Simulation summary

crystal, symmetry, functional, remark, ΔEf [eV/atom]
RbKO, P4/nmm, PBEsol, -, -0.94
La2AgCuAs4, P-4m2, MACE-MPA-0 (machine-learned potential), -, -0.83
SnGeSi2Se8, Pmmm, MACE-MPA-0 (machine-learned potential), -, -0.04
ZrNbTa2Si4, Pmmm, PET-OMat-S (machine-learned potential), -, -0.31
Zn4Se3Te, Pmm2, PBEsol+D3(BJ), doubtful: it includes the strain energy of another functional's geometry, -0.51
HfZrO4, Cmmm, PW91, -, -3.55
Mg4SnSiO8, F-43m, PBE, -, -2.49
Sr2SnTiO6, P4mm, PBEsol, doubtful: it includes the strain energy of another functional's geometry, -2.75